r²SCAN with HSE06 band edges run on carbon (C) (Fd-3m), aluminum interstitial (remark: a lower state may be missing; not converged with the cell's size) finished: ZPL energy for electron capture by the 0 charge state = 2.73 eV, lattice relaxation energy for electron capture by the 0 charge state = 0.31 eV, mean energy of the phonons coupled to electron capture by a center of charge 0 = 89 meV, lower-bound Huang-Rhys factor for capture of an electron by the defect with charge 0 = 3.5, classical CC-diagram barrier to nonradiative electron trapping by a defect of charge 0 = 4.71 eV, photoluminescence linewidth at 300 K for recombination of a conduction-band electron with the defect in charge state 0 = 0.41 eV
r²SCAN+rVV10 with HSE06 band edges run on 3R-molybdenum disulfide (R3m), molybdenum-site hafnium finished: E_ZPL (hole capture, initial charge -2) = 0.73 eV, E_rel (h⁺ capture at q = -2) = 0.02 eV, emission FWHM at 300 K for hole capture in charge state -2 = 0.07 eV
r²SCAN with HSE06 band edges run on 4H-silicon carbide, silicon-site nickel, lattice site of multiplicity 2 and Wyckoff letter b, bonded to 4 C, bond lengths averaging 1.89 Å (remark: this method missed its lab check on levels) finished: ZPL energy for electron capture by the 0 charge state = 1.87 eV, lattice relaxation energy for electron capture by the 0 charge state = 0.27 eV, mean energy of the phonons coupled to electron capture by a center of charge 0 = 85 meV, lower-bound Huang-Rhys factor for capture of an electron by the defect with charge 0 = 3.1, classical CC-diagram barrier to nonradiative electron trapping by a defect of charge 0 = 2.42 eV, photoluminescence linewidth at 300 K for recombination of a conduction-band electron with the defect in charge state 0 = 0.37 eV
r²SCAN with HSE06 band edges run on B-Ta2O5 (C2/c), Rh on Ta's site finished: ZPL energy for electron capture by the -1 charge state = 2.58 eV, lattice relaxation energy for electron capture by the -1 charge state = 0.70 eV, mean energy of the phonons coupled to electron capture by a center of charge -1 = 85 meV, lower-bound Huang-Rhys factor for capture of an electron by the defect with charge -1 = 8.2, classical CC-diagram barrier to nonradiative electron trapping by a defect of charge -1 = 1.27 eV, photoluminescence linewidth at 300 K for recombination of a conduction-band electron with the defect in charge state -1 = 0.59 eV
hybrid DFT (HSE06) run on HfZrO4 (P-1), W on Hf's site, an ordered alloy finished: E_ZPL (hole capture, initial charge +1) = 2.90 eV, E_rel (h⁺ capture at q = +1) = 0.86 eV, mean phonon energy E_ph for capture of a hole by the +1 charge state = 80 meV, lower bound on the HR factor for hole capture at charge +1 = 10.8, classical NMP hole-capture barrier (initial charge state +1) = 1.21 eV, free-to-bound emission peak (radiative hole capture, initial q = +1) = 2.04 eV
hybrid DFT (HSE06) run on gallium arsenide (GaAs), nickel interstitial (remark: a lower state may be missing; this method missed its lab check on levels) finished: ZPL energy for electron capture by the +1 charge state = 0.74 eV, lattice relaxation energy for electron capture by the +1 charge state = 0.19 eV, mean energy of the phonons coupled to electron capture by a center of charge +1 = 24 meV, lower-bound Huang-Rhys factor for capture of an electron by the defect with charge +1 = 7.8, classical CC-diagram barrier to nonradiative electron trapping by a defect of charge +1 = 0.40 eV, emission peak energy for radiative electron capture in charge state +1 = 0.55 eV
r²SCAN with HSE06 band edges run on ferroelectric orthorhombic zirconia, zirconium-site tin finished: E_ZPL (hole capture, initial charge -2) = 4.12 eV, E_rel (h⁺ capture at q = -2) = 1.06 eV, mean phonon energy E_ph for capture of a hole by the -2 charge state = 61 meV, lower bound on the HR factor for hole capture at charge -2 = 17.3, classical NMP hole-capture barrier (initial charge state -2) = 2.22 eV, emission FWHM at 300 K for hole capture in charge state -2 = 0.66 eV
DD-RSH-CAM run on gallium nitride (GaN), chromium interstitial (remark: a lower state may be missing; this method missed its lab check on levels) finished: ZPL energy for electron capture by the +3 charge state = 2.05 eV, lattice relaxation energy for electron capture by the +3 charge state = 0.80 eV, mean energy of the phonons coupled to electron capture by a center of charge +3 = 77 meV, lower-bound Huang-Rhys factor for capture of an electron by the defect with charge +3 = 10.4, classical CC-diagram barrier to nonradiative electron trapping by a defect of charge +3 = 0.49 eV, emission peak energy for radiative electron capture in charge state +3 = 1.25 eV
hybrid DFT (HSE06) run on ordered Ge0.25Si0.75 (P-4m2), manganese interstitial, ordered phase of the alloy (remark: a lower state may be missing; this method missed its lab check on levels) finished: ZPL energy for electron capture by the +2 charge state = 0.55 eV, lattice relaxation energy for electron capture by the +2 charge state = 0.05 eV, emission peak energy for radiative electron capture in charge state +2 = 0.51 eV, photoluminescence linewidth at 300 K for recombination of a conduction-band electron with the defect in charge state +2 = 0.11 eV
DD-RSH-CAM run on zinc-blende aluminum phosphide, aluminum-site tantalum finished: E_ZPL (hole capture, initial charge 0) = 1.39 eV, E_rel (h⁺ capture at q = 0) = 0.19 eV, mean phonon energy E_ph for capture of a hole by the 0 charge state = 45 meV, lower bound on the HR factor for hole capture at charge 0 = 4.2, classical NMP hole-capture barrier (initial charge state 0) = 1.90 eV, free-to-bound emission peak (radiative hole capture, initial q = 0) = 1.20 eV
DD-RSH-CAM run on bixbyite indium oxide (Ia-3), indium-site vanadium, Wyckoff position 24d, coordinated by 6 O at an average distance of 2.19 Å (remark: this method missed its lab check on levels) finished: E_ZPL (hole capture, initial charge +1) = 1.71 eV, E_rel (h⁺ capture at q = +1) = 1.26 eV, mean phonon energy E_ph for capture of a hole by the +1 charge state = 67 meV, lower bound on the HR factor for hole capture at charge +1 = 18.9, classical NMP hole-capture barrier (initial charge state +1) = 0.04 eV
hybrid DFT (HSE06) run on disilicon dinitride oxide (Si2ON2) (Cmc21), silicon-site barium finished: ZPL energy for electron capture by the -1 charge state = 3.71 eV, lattice relaxation energy for electron capture by the -1 charge state = 1.27 eV, mean energy of the phonons coupled to electron capture by a center of charge -1 = 89 meV, classical CC-diagram barrier to nonradiative electron trapping by a defect of charge -1 = 1.16 eV, emission peak energy for radiative electron capture in charge state -1 = 2.43 eV, photoluminescence linewidth at 300 K for recombination of a conduction-band electron with the defect in charge state -1 = 0.82 eV
DD-RSH-CAM run on ferroelectric lithium niobate (R3c), tungsten interstitial (remark: a lower state may be missing; an unsure finite-size correction; the guest may have taken a host atom's site; this method missed its lab check on levels) finished: E_ZPL (hole capture, initial charge +5) = 3.89 eV, E_rel (h⁺ capture at q = +5) = 1.48 eV, mean phonon energy E_ph for capture of a hole by the +5 charge state = 80 meV, lower bound on the HR factor for hole capture at charge +5 = 18.5, classical NMP hole-capture barrier (initial charge state +5) = 0.98 eV, free-to-bound emission peak (radiative hole capture, initial q = +5) = 2.41 eV
hybrid DFT (HSE06) run on anatase TiO2 (I41/amd), Ru on Ti's site finished: E_ZPL (hole capture, initial charge 0) = 2.29 eV, E_rel (h⁺ capture at q = 0) = 0.76 eV, mean phonon energy E_ph for capture of a hole by the 0 charge state = 90 meV, lower bound on the HR factor for hole capture at charge 0 = 8.5, classical NMP hole-capture barrier (initial charge state 0) = 0.77 eV, free-to-bound emission peak (radiative hole capture, initial q = 0) = 1.53 eV
hybrid DFT (HSE06) run on α-germanium telluride, boron interstitial (remark: a lower state may be missing; a charge may not be stable; this method missed its lab check on levels) finished: E_ZPL (hole capture, initial charge -3) = 0.43 eV, E_rel (h⁺ capture at q = -3) = 0.12 eV, mean phonon energy E_ph for capture of a hole by the -3 charge state = 16 meV, lower bound on the HR factor for hole capture at charge -3 = 7.7, classical NMP hole-capture barrier (initial charge state -3) = 0.19 eV, free-to-bound emission peak (radiative hole capture, initial q = -3) = 0.31 eV
hybrid DFT (HSE06) run on ScAl7N8 (Cm), In on Al's site, an ordered alloy, on the 2a site with 4 N neighbours at a mean 1.91 Å (remark: a charge may not be stable) finished: E_ZPL (hole capture, initial charge -1) = 5.17 eV, E_rel (h⁺ capture at q = -1) = 0.99 eV, mean phonon energy E_ph for capture of a hole by the -1 charge state = 65 meV, lower bound on the HR factor for hole capture at charge -1 = 15.2, classical NMP hole-capture barrier (initial charge state -1) = 4.41 eV, free-to-bound emission peak (radiative hole capture, initial q = -1) = 4.18 eV